First-principles data

dititanium nitride in P4_2/mnm, solute La atoms, rich limits set by the pure elements or spontaneous vacancies, ignoring other compounds | PBEsol on r2SCAN geometries (remark: the same calculation in r2SCAN missed its lab check; this route is in doubt) | Ti-rich equilibrium activation enthalpy of diffusion via V_Ti, with its most stable site as the zero of energy: 5.72 eV | activation energy for Ti-vacancy-mediated diffusion at equilibrium under N-rich conditions, referenced to the most stable site: 3.51 eV
titanium diboride in P6/mmm, solute V atoms, rich limits set by the pure elements or spontaneous vacancies, ignoring other compounds | RPBE on r2SCAN geometries (remark: the same calculation in r2SCAN missed its lab check; may not be converged with the cell's size; this route is in doubt) | Ti-rich equilibrium activation enthalpy of diffusion via V_Ti, with its most stable site as the zero of energy: 10.55 eV | activation energy for Ti-vacancy-mediated diffusion at equilibrium under B-rich conditions, referenced to the most stable site: 7.45 eV
pentatitanium trisilicide in P6_3/mcm, solute Mg atoms, rich limits set by the pure elements or spontaneous vacancies, ignoring other compounds | RPBE on r2SCAN geometries (remark: the same calculation in r2SCAN missed its lab check; this route is in doubt) | Ti-rich equilibrium activation enthalpy of diffusion via V_Ti, with its most stable site as the zero of energy: 5.14 eV | activation energy for Ti-vacancy-mediated diffusion at equilibrium under Si-rich conditions, referenced to the most stable site: 3.94 eV